When ZnVAsO6 (P-31c, trigonal) is calculated with HSE06, the theoretical Eg (direct) is 2.86 eV and the theoretical electronic band gap Eg with SOC included is 2.72 eV.

When olivine-type LiFeAsO4 is calculated with HSE06, the theoretical Eg (direct) is 2.81 eV.

When the praseodymium yttrium chloride PrYCl3 (C2/m, monoclinic) is calculated with HSE06 (remark: 4f levels left out), the theoretical Eg (direct) is 1.17 eV.

When K2PaBr6 (P21/c) is calculated with HSE06, the theoretical Eg (direct) is 3.35 eV.

We ran HSE06 on the francium calcium bromide Fr4Ca3Br10 (I4/mmm, tetragonal) and found that its theoretical Eg (direct) is 5.56 eV, its theoretical electronic band gap Eg with SOC included is 5.29 eV and its theoretical direct band gap with SOC is 5.34 eV.

When the nickel gallium fluoride NiGaF6 (R-3, rhombohedral) is calculated with HSE06, the theoretical Eg (direct) is 3.53 eV.

We ran HSE06 on C14H14BrNO3 (P-1, triclinic) and found that its theoretical Eg (direct) is 3.43 eV and its theoretical electronic band gap Eg with SOC included is 3.38 eV.

We ran HSE06 on C7H2F4N2O (P21/c, monoclinic) and found that its theoretical Eg (direct) is 4.83 eV and its theoretical electronic band gap Eg with SOC included is 4.74 eV.

We ran HSE06 on InPO4·2H2O (P21/c) and found that its theoretical Eg (direct) is 6.04 eV and its theoretical electronic band gap Eg with SOC included is 6.04 eV.

We ran r²SCAN on BaBe2(PO4)2 (P-3m1, trigonal) and found that its theoretical Eg (direct) is 5.67 eV.

We ran HSE06 on Ba2MnSi2O7 (C2/c, monoclinic) and found that its theoretical Eg (direct) is 4.69 eV.

When the calcium molybdenum oxide CaMo2O4 (Cm, monoclinic) is calculated with HSE06, the theoretical Eg (direct) is 2.53 eV.

When the thallium cerium protactinium sulfide Tl3Ce3PaS8 (R-3m, rhombohedral) is calculated with HSE06, the theoretical Eg (direct) is 1.95 eV.

We ran HSE06 on Li2Mn3SbO8 (C2/m, monoclinic) and found that its theoretical Eg (direct) is 2.36 eV and its theoretical electronic band gap Eg with SOC included is 2.09 eV.

We ran HSE06 on Sr2HgO2I2 (C2/m, monoclinic) and found that its theoretical Eg (direct) is 4.32 eV, its theoretical electronic band gap Eg with SOC included is 3.71 eV and its theoretical direct band gap with SOC is 4.05 eV.

We ran HSE06 on Ce2TaNbN6 (P21/c) and found that its theoretical Eg (direct) is 1.04 eV, its theoretical electronic band gap Eg with SOC included is 1.02 eV and its theoretical direct band gap with SOC is 1.02 eV.